Compound	Symmetry	System	Theory	Remark	Result
LaAuSb2	P4/nmm	electrons	r²SCAN + SOC	The undoped crystal's own electrons and holes change the coefficient by 10 μV/K or more up to 10²¹ per cm³ at 300 K, up to 10²¹ at 600 K and up to 10²¹ at 900 K, and the second set's often at heavier doping and lower temperature too. Those values hang on the overlap, and on giving electrons and holes the same relaxation time. r2SCAN can close a real gap. HSE06 gives these bands no gap	thermopower at 600 K for a doping level of 1e+18 cm⁻³ -20 uV/K; thermopower at 600 K for a doping level of 1e+19 cm⁻³ -20 uV/K; thermopower at 600 K for a doping level of 1e+20 cm⁻³ -19 uV/K
Mg1 O10 P2 Ti2	P21/c, no. 14	electron carriers	HSE06 + SOC	The electrons are so heavy that they may hop rather than move in bands, which the calculation assumes	thermopower at 600 K for a doping level of 1e+18 cm⁻³ -770 uV/K; thermopower at 600 K for a doping level of 1e+19 cm⁻³ -572 uV/K; thermopower at 600 K for a doping level of 1e+20 cm⁻³ -374 uV/K; thermopower at 600 K for a doping level of 1e+21 cm⁻³ -180 uV/K
Bi1 Sb3 Te6	R3m, no. 160	electron carriers	r²SCAN + SOC	The undoped crystal's own electrons and holes change the coefficient by 10 μV/K or more up to 10¹⁹ per cm³ at 300 K, up to 10¹⁹ at 600 K and up to 10²⁰ at 900 K, and the second set's often at heavier doping and lower temperature too. Those values, of which some even have their sign reversed, hang on the gap, and on giving electrons and holes the same relaxation time. r2SCAN usually makes a gap too narrow. HSE06 gives these bands a gap of 0.13 eV	thermopower at 600 K for a doping level of 1e+19 cm⁻³ 6 uV/K
thallium aluminum molybdate (TlAlMo2O8)	P-3m1, no. 164	hole carriers	HSE06 + SOC	-	thermopower at 600 K for a doping level of 1e+18 cm⁻³ 773 uV/K; thermopower at 600 K for a doping level of 1e+19 cm⁻³ 575 uV/K; thermopower at 600 K for a doping level of 1e+20 cm⁻³ 377 uV/K; thermopower at 600 K for a doping level of 1e+21 cm⁻³ 183 uV/K
zinc oxide (ZnO)	P63mc, no. 186	electron carriers	r²SCAN + SOC	-	thermopower at 600 K for a doping level of 1e+20 cm⁻³ -62 uV/K
B2 Ir3 Sm1	P6/mmm, no. 191	hole carriers	HSE06	-	thermopower at 600 K for a doping level of 1e+18 cm⁻³ -10 uV/K; thermopower at 600 K for a doping level of 1e+19 cm⁻³ -10 uV/K; thermopower at 600 K for a doping level of 1e+20 cm⁻³ -10 uV/K; thermopower at 600 K for a doping level of 1e+21 cm⁻³ -9 uV/K
Au1 In1 Se3 Sn1	Cmcm, no. 63	electron carriers	HSE06 + SOC	-	thermopower at 600 K for a doping level of 1e+21 cm⁻³ -70 uV/K
zinc sulfide (ZnS)	P3m1, no. 156	electron carriers	HSE06 + SOC	-	thermopower at 600 K for a doping level of 1e+18 cm⁻³ -376 uV/K; thermopower at 600 K for a doping level of 1e+19 cm⁻³ -188 uV/K; thermopower at 600 K for a doping level of 1e+20 cm⁻³ -62 uV/K
Bi4 Sn1 Te7	P-3m1, no. 164	electron carriers	r²SCAN + SOC	The undoped crystal's own electrons and holes change the coefficient by 10 μV/K or more up to 10¹⁹ per cm³ at 300 K, up to 10²⁰ at 600 K and up to 10²⁰ at 900 K, and the second set's often at heavier doping and lower temperature too. Those values, of which some even have their sign reversed, hang on the gap, and on giving electrons and holes the same relaxation time. r2SCAN usually makes a gap too narrow. HSE06 gives these bands a gap of 0.06 eV	thermopower at 600 K for a doping level of 1e+18 cm⁻³ 9 uV/K; thermopower at 600 K for a doping level of 1e+19 cm⁻³ -12 uV/K
Si1 Sr1 Zn1	P63/mmc, no. 194	hole carriers	r²SCAN + SOC	The undoped crystal's own electrons and holes change the coefficient by 10 μV/K or more up to 10²⁰ per cm³ at 300 K, up to 10²⁰ at 600 K and up to 10²¹ at 900 K, and the second set's often at heavier doping and lower temperature too. Those values, of which some even have their sign reversed, hang on the overlap, and on giving electrons and holes the same relaxation time. r2SCAN can close a real gap. HSE06 gives these bands no gap	thermopower at 600 K for a doping level of 1e+19 cm⁻³ -9 uV/K; thermopower at 600 K for a doping level of 1e+20 cm⁻³ -7 uV/K
B4 Ba1 O12 Sb2	C2/c, no. 15	electron carriers	r²SCAN + SOC	-	thermopower at 600 K for a doping level of 1e+21 cm⁻³ -40 uV/K
O8 Pd1 S2	C2/m, no. 12	hole carriers	HSE06 + SOC	The holes are so heavy that they may hop rather than move in bands, which the calculation assumes	thermopower at 600 K for a doping level of 1e+18 cm⁻³ 838 uV/K; thermopower at 600 K for a doping level of 1e+19 cm⁻³ 640 uV/K; thermopower at 600 K for a doping level of 1e+20 cm⁻³ 442 uV/K; thermopower at 600 K for a doping level of 1e+21 cm⁻³ 248 uV/K
ordered MgTe0.8Se0.2	P3m1, no. 156	electron carriers	HSE06 + SOC	-	thermopower at 600 K for a doping level of 1e+18 cm⁻³ -400 uV/K; thermopower at 600 K for a doping level of 1e+19 cm⁻³ -203 uV/K; thermopower at 600 K for a doping level of 1e+20 cm⁻³ -43 uV/K
Be1 O4 Y2	Pnma, no. 62	electron carriers	r²SCAN + SOC	-	thermopower at 600 K for a doping level of 1e+21 cm⁻³ -45 uV/K
ordered Sn0.8Ge0.2Te0.8Se0.2	R3m, no. 160	electron carriers	HSE06 + SOC	-	thermopower at 600 K for a doping level of 1e+21 cm⁻³ -75 uV/K
beryllium sulfide (BeS)	P63mc, no. 186	hole carriers	r²SCAN + SOC	-	thermopower at 600 K for a doping level of 1e+18 cm⁻³ 667 uV/K; thermopower at 600 K for a doping level of 1e+19 cm⁻³ 469 uV/K; thermopower at 600 K for a doping level of 1e+20 cm⁻³ 281 uV/K; thermopower at 600 K for a doping level of 1e+21 cm⁻³ 121 uV/K
Ba1 Mg3 Sn2	C2/m, no. 12	hole carriers	r²SCAN + SOC	The undoped crystal's own electrons and holes change the coefficient by 10 μV/K or more up to 10²¹ per cm³ at 300 K, up to 10²¹ at 600 K and up to 10²¹ at 900 K, and the second set's often at heavier doping and lower temperature too. Those values hang on the overlap, and on giving electrons and holes the same relaxation time. r2SCAN can close a real gap. HSE06 gives these bands no gap	thermopower at 600 K for a doping level of 1e+18 cm⁻³ 19 uV/K; thermopower at 600 K for a doping level of 1e+19 cm⁻³ 19 uV/K
Au1 Ba2 La1 O6	Fm-3m, no. 225	hole carriers	HSE06 + SOC	-	thermopower at 600 K for a doping level of 1e+18 cm⁻³ 824 uV/K; thermopower at 600 K for a doping level of 1e+19 cm⁻³ 626 uV/K; thermopower at 600 K for a doping level of 1e+20 cm⁻³ 428 uV/K; thermopower at 600 K for a doping level of 1e+21 cm⁻³ 238 uV/K
silicon carbide (SiC)	P63mc, no. 186	hole carriers	HSE06 + SOC	-	thermopower at 600 K for a doping level of 1e+18 cm⁻³ 686 uV/K; thermopower at 600 K for a doping level of 1e+19 cm⁻³ 488 uV/K; thermopower at 600 K for a doping level of 1e+20 cm⁻³ 292 uV/K; thermopower at 600 K for a doping level of 1e+21 cm⁻³ 119 uV/K
Bi2 O6 Sr1	P63/mcm, no. 193	hole carriers	HSE06 + SOC	-	thermopower at 600 K for a doping level of 1e+18 cm⁻³ 737 uV/K; thermopower at 600 K for a doping level of 1e+19 cm⁻³ 539 uV/K; thermopower at 600 K for a doping level of 1e+20 cm⁻³ 343 uV/K; thermopower at 600 K for a doping level of 1e+21 cm⁻³ 162 uV/K
S1 Sb2 Se2	R-3m, no. 166	electron carriers	r²SCAN + SOC	The undoped crystal's own electrons and holes change the coefficient by 10 μV/K or more up to 10¹⁸ per cm³ at 300 K, up to 10¹⁹ at 600 K and up to 10¹⁹ at 900 K, and the second set's often at heavier doping and lower temperature too. Those values, of which some even have their sign reversed, hang on the gap, and on giving electrons and holes the same relaxation time. r2SCAN usually makes a gap too narrow. HSE06 gives these bands a gap of 0.18 eV	thermopower at 600 K for a doping level of 1e+18 cm⁻³ -39 uV/K
ordered In0.5Ga2.5As2	R3m, no. 160	electron carriers	r²SCAN + SOC	The undoped crystal's own electrons and holes change the coefficient by 10 μV/K or more up to 10²¹ per cm³ at 300 K, up to 10²¹ at 600 K and up to 10²¹ at 900 K, and the second set's often at heavier doping and lower temperature too. Those values hang on the overlap, and on giving electrons and holes the same relaxation time. r2SCAN can close a real gap. HSE06 gives these bands no gap	thermopower at 600 K for a doping level of 1e+18 cm⁻³ -6 uV/K; thermopower at 600 K for a doping level of 1e+19 cm⁻³ -6 uV/K
Au1 Ba1 Se3	P21/m, no. 11	electron carriers	HSE06 + SOC	-	thermopower at 600 K for a doping level of 1e+18 cm⁻³ 0 uV/K; thermopower at 600 K for a doping level of 1e+19 cm⁻³ 0 uV/K
gold(I) sulfide (Au2S)	Pn-3m, no. 224	electron carriers	HSE06 + SOC	-	thermopower at 600 K for a doping level of 1e+21 cm⁻³ -68 uV/K